Simulation summary

Within r2SCAN + T-matrix and Boltzmann transport, W on C's site in 4H-SiC in P63mc (4H polytype, hexagonal (h) C site, neutral, W relaxed off the site, like an interstitial beside a vacancy, 1e20 defects/cm³, averaged over directions) (remark: this method missed its lab check) is found to have a lattice thermal conductivity at 300 K (free paths limited by boundaries to 20 nm) of 20.3 W/(m K), a lattice thermal conductivity at 300 K (free paths limited by boundaries to 100 nm) of 35.5 W/(m K) and a lattice thermal conductivity at 300 K (free paths limited by boundaries to 1000 nm) of 50.3 W/(m K).